Simulation summary

compound & symmetry & case & expt. & method & remark & result \\
\hline
Ca1 Se4 Tm2 & P2/m, monoclinic & - & - & HSE06 & 4f levels left out & calculated energy band gap 1.99 eV \\
orthorhombic PdSi & - & - & density 7.69 g/cm³ & PBEsol & - & density ρ 7.69 g cm⁻³; ΔE vs. competing phases -54 meV/atom; Fermi-level density of states 0.25 per eV per atom \\
Ba1 O4 Sn3 & P-62c, hexagonal & - & - & HSE06 & - & calculated minimum direct band gap 2.52 eV \\
BaPd5 & P6/mmm & (20-21) surface & - & r2SCAN & - & work function φ 3.72 eV \\
Co7Al3 & C2/m & - & - & r2SCAN & - & average formation energy E_f for a vacancy set 1.24 eV \\
LiEr3Ir2 & P4/mmm & - & - & r2SCAN & 4f moments left out & net magnetic moment μ 0.00 Bohr magnetons per atom \\
Cu7 Ni3 & R-3m, rhombohedral & - & - & r2SCAN+rVV10 & - & volume 11.0 Å³ per atom \\
Bi1 In3 Se1 & P2_1/m, monoclinic & - & - & r2SCAN+rVV10 & - & elongation of the equilibrium morphology 1.07; equilibrium morphology flatness 1.165; dominant facet family's share of the equilibrium crystal shape (ECS) area 21 %; weighted surface energy γ̄ (Wulff shape) 0.42 J/m^2; formation energy of a 5 nm nanoparticle -0.116 eV per atom; Wulff shape sphericity Ψ 0.93 \\